We ran r²SCAN ΔSCF on HSE06 geometries on a Si atom (bonded to 2 O at 1.64 to 1.65 Å and 2 Si at 2.39 to 2.41 Å; 1.6 Å from the defect's centre; 1.4 Å into the Si from the interface) at a regular Si-Si bond with added H (charge -1; 1.6 Å into the Si from the interface) in a stack of atomistic model 2 of SiO2 on the (001) surface of silicon (remark: atoms' shifts narrowly missed their lab check; one small model of the interface; the frozen core made Si's shifts 12% too large in test molecules) and found that its ΔEB(Si 2p) referenced to the mean EB inside the Si without the defect is 0.72 eV. We ran HSE06 ΔSCF on r²SCAN geometries on Ge on Si's site next to interstitial Cl in diamond cubic Si [Fd-3m] (charge +1, atom: Si with 1 Cl at 2.14 Å, 2 Si at 2.30 to 2.37 Å and 1 Ge at 2.37 Å, 2.1 Å from the defect) (remark: such values missed their lab check; one k-point can split like atoms by about 0.3 eV; the frozen core may make Si's shifts 10 to 20% too large) and found that its Si 2p binding energy shift with respect to the pristine bulk is 1.11 eV.